Calculated properties

Calculations on Rb<sub>2</sub>MgSnTe<sub>4</sub> (I-42m, tetragonal) with r2SCAN yield an energy of formation of -0.9 eV per atom.
With r2SCAN, we obtain for γ-lead tetragermanate an energy of formation of -1.7 eV per atom.
Calculations on DyMg2Cr3S8 (R-3m) with r2SCAN+rVV10 yield an energy of formation of -1.4 eV per atom.
Calculations on Ti<sub>24</sub>Al<sub>6</sub>BC<sub>18</sub> (P-62m, hexagonal) (non-spin-polarized) with r2SCAN yield an energy of formation of -0.9 eV per atom.
Calculations on InAl26P27 (F-43m) with B3LYP yield an energy of formation of -0.9 eV per atom.
With r2SCAN, we obtain for Y<sub>5</sub>Te<sub>7</sub> (C2/m, monoclinic) an energy of formation of -1.7 eV per atom.
With r2SCAN, we obtain for HfTaGaC (P-3m1, trigonal) an energy of formation of -0.7 eV per atom.
With HSE06+D3, we obtain for K17Be4As8 (R-3m) (no spin) an energy of formation of -0.4 eV per atom.
With r2SCAN+rVV10, we obtain for Ho<sub>4</sub>SiTe<sub>3</sub> (Cmmm, orthorhombic) an energy of formation of -1.5 eV per atom.
With r2SCAN, we obtain for Zr<sub>2</sub>FeGa<sub>8</sub> (P4/mmm, tetragonal) an energy of formation of -0.4 eV per atom.
Calculations on RhSn2 (Cmce) with r2SCAN yield an energy of formation of -0.4 eV per atom.
With r2SCANh, we obtain for CaZn15Ge16O48 (R3) an energy of formation of -1.8 eV per atom.